Simulation summary

Ba₂BiAlTe₂Se₃ [Pnma] was studied in r2SCAN, where its ΔE_f equals -1.39 eV atom⁻¹. Cu₃CdSi₄O₁₂ [Im3̄] was studied in r2SCAN+U, where its ΔE_f equals -2.07 eV atom⁻¹. SrSbO₃ [R3̄] was studied in r2SCAN, where its ΔE_f equals -2.19 eV atom⁻¹. Li₅Sn₂Bi intermetallic [P4/nmm] was studied in r2SCAN, where its ΔE_f equals -0.44 eV atom⁻¹. HfSeS₂ [P2₁/m] was studied in r2SCAN+rVV10, where its ΔE_f equals -1.34 eV atom⁻¹. InGaAl2Sb4 [P-42m] was studied in r2SCAN+rVV10, where its ΔE_f equals -0.21 eV atom⁻¹. Within r2SCAN, hexagonal neodymium sesquioxide is found to have a ΔE_f of -3.63 eV atom⁻¹. In experiments on Nd2O3 (P-3m1), the formation enthalpy is -442 kcal/mol, or -3.833 eV/atom (298 K). Within r2SCAN+rVV10, TlCuZrSe₃ (thallium copper zirconium selenide) [Cmcm] is found to have a ΔE_f of -1.03 eV atom⁻¹. Within r2SCAN, Ba₂YVO₆ (barium yttrium vanadium oxide) [Fm3̄m] is found to have a ΔE_f of -3.20 eV atom⁻¹. Within r2SCAN+rVV10, Rb2TeS2 [Cmc21] is found to have a ΔE_f of -0.99 eV atom⁻¹. Within r2SCAN, Zn₁₂(NH₂)₁₂ClF₁₁ [Cm] is found to have a ΔE_f of -1.01 eV atom⁻¹. Ho₃O₃(AsO₄) [C2/m] was studied in r2SCAN, where its ΔE_f equals -3.23 eV atom⁻¹.